* loss of one H atom from adsorbed AlH$_2$F to the Mo(110) surface, leaving AlHF* and H*: RPBE//rev-vdW-DF2 activation barrier relative to the adsorbed reactant 0.02 eV, transition-state energy referenced to the vapour-phase reactant -2.53 eV
* loss of one H atom from adsorbed CH$_3$CH$_2$CH$_2$ to the Ru(10-11) surface, leaving CH$_3$CHCH$_2$* and H*: RPBE//rev-vdW-DF2 activation barrier relative to the adsorbed reactant 0.23 eV